Calculations on a shorted thin-film capacitor of wurtzite-structured Al0.67Sc0.33N(0001) with Si-terminated NiSi2(111) as top and bottom electrodes (8 cation planes thick, ordered alloy with zigzag chains of the rarer cation, fluorite-type NiSi2 strained to fit the film, abrupt single-domain model) with LDA on r2SCAN+rVV10 geometries (remark: the same calculation in HSE06 missed its lab check) yield a Φ_n (P pointing away from the interface) of 0.88 eV, an n-type SBH (polarization into the interface) of 0.96 eV, a hole injection barrier at the electrode from which the polarization points away of 1.88 eV and a hole SBH at the interface on the head side of the polarization vector of 1.80 eV.
With PBEsol on r2SCAN+rVV10 geometries, we obtain for the short-circuited VN(111)/Pca2_1-ZrO2(001)/VN(111) heterostructure with each electrode terminated by its V plane (single-domain slab with 8 cation planes, rock-salt-structured VN strained to match it, abrupt contacts, P = 0 for cubic fluorite) (remark: the same calculation in HSE06 missed its lab check; the electrode is strained by up to 5.0%) a Φ_n (P pointing away from the interface) of 0.99 eV, an n-type SBH (polarization into the interface) of 1.18 eV, a hole injection barrier at the electrode from which the polarization points away of 2.87 eV and a hole SBH at the interface on the head side of the polarization vector of 2.67 eV.
With HSE06 band edges on the r2SCAN+rVV10 line-up, we obtain for a shorted capacitor of polar (Pca21) Hf0.5Zr0.5O2 (001) between Mo(110) electrodes (8 cation planes thick, ordered alloy, bcc Mo strained to fit the film, abrupt single-domain model, polarization counted from cubic fluorite, with La in place of all the outermost cations and 1/2 O removed for each outermost cation at its top interface, polarized toward the top interface) (remark: this method missed its lab check) a Φ_n (P pointing away from the interface) of 1.99 eV, an n-type SBH (polarization into the interface) of 1.90 eV, a hole injection barrier at the electrode from which the polarization points away of 3.76 eV and a hole SBH at the interface on the head side of the polarization vector of 3.85 eV.
With HSE06 band edges on the r2SCAN+rVV10 line-up, we obtain for a shorted capacitor of polar (Pca21) HfO2 (001) between VO2-ended SrVO3(001) electrodes (8 cation planes thick, cubic perovskite SrVO3 strained to fit the film, abrupt single-domain model, polarization counted from cubic fluorite) (remark: this method missed its lab check; the electrode is strained by up to 7.2%; an electrode reconstructed; sensitive to spin) a Φ_n (P pointing away from the interface) of 2.92 eV, an n-type SBH (polarization into the interface) of 3.52 eV, a hole injection barrier at the electrode from which the polarization points away of 3.26 eV and a hole SBH at the interface on the head side of the polarization vector of 2.65 eV.
With LDA on r2SCAN+rVV10 geometries, we obtain for a tetragonal PbZr0.5Ti0.5O3(001) film (space group P4mm) between two short-circuited RuO2-terminated SrRuO3(001) electrodes (17 cation planes thick, ending in PbO, ordered alloy, cubic perovskite SrRuO3 strained to fit the film, abrupt single-domain model) (remark: the same calculation in HSE06 missed its lab check; sensitive to spin) a Φ_n (P pointing away from the interface) of 1.49 eV, an n-type SBH (polarization into the interface) of 0.44 eV, a hole injection barrier at the electrode from which the polarization points away of 0.86 eV and a hole SBH at the interface on the head side of the polarization vector of 1.92 eV.
With TASK on r2SCAN+rVV10 geometries, we obtain for a shorted Hf0.5Zr0.5O2-based FeCAP (Pca21 phase, (001) orientation) with MoSi2(001) electrodes terminated by silicon (8 cation planes thick, ordered alloy, tetragonal MoSi2 strained to fit the film, abrupt single-domain model, polarization counted from cubic fluorite) (remark: the same calculation in HSE06 missed its lab check) a Φ_n (P pointing away from the interface) of 1.86 eV, an n-type SBH (polarization into the interface) of 2.64 eV, a hole injection barrier at the electrode from which the polarization points away of 3.51 eV and a hole SBH at the interface on the head side of the polarization vector of 2.72 eV.
Calculations on a shorted capacitor of polar (Pca21) Hf0.5Zr0.5O2 (111) between Ru(0001) electrodes (6 cation planes thick, ordered alloy, hcp Ru strained to fit the film, abrupt single-domain model, polarization counted from cubic fluorite, with 1/4 O added for each outermost cation at its top interface, polarized away from the top interface) with PBEsol on r2SCAN+rVV10 geometries (remark: the same calculation in HSE06 missed its lab check) yield a Φ_n (P pointing away from the interface) of 1.64 eV, an n-type SBH (polarization into the interface) of 1.74 eV, a hole injection barrier at the electrode from which the polarization points away of 2.36 eV and a hole SBH at the interface on the head side of the polarization vector of 2.27 eV.
Calculations on a shorted capacitor of tetragonal (P4mm) BaTiO3 (001) between TiC(001) electrodes (17 cation planes thick, ending in TiO2, rock-salt TiC strained to fit the film, abrupt single-domain model) with RPBE on r2SCAN+rVV10 geometries (remark: the same calculation in HSE06 missed its lab check; the electrode is strained by up to 8.2%; carriers spilled into the film in r2SCAN+rVV10, so barriers and fields reflect a pinned band edge, not the interface) yield a Φ_n (P pointing away from the interface) of 0.58 eV, an n-type SBH (polarization into the interface) of -0.16 eV, a hole injection barrier at the electrode from which the polarization points away of 1.31 eV and a hole SBH at the interface on the head side of the polarization vector of 2.05 eV.